optB88-vdW//r²SCAN+rVV10 run on amorphous HfO2 with 6.7 OH per nm², reaction Hf(NEtMe)4 → HfC12H32N4(H)* (in which the surface's O-H bond parts, with what it took from the surface in brackets; Hf(NEtMe)4 = tetrakis(ethylmethylamido)hafnium) at a full inhibitor layer of ethanol (bound by EtOH + OH* → C2H5O* + H2O; 5.9 per nm²), less one molecule per cell,, 1.19 nm² cell (remark: not checked against measurements; an unconfirmed saddle; one patch of a glass that a learned potential made) finished: TS energy relative to separated reactants = -0.62 eV, shift of the transition-state energy by the inhibitor, inhibited less uninhibited surface, each at its best site = 1.11 eV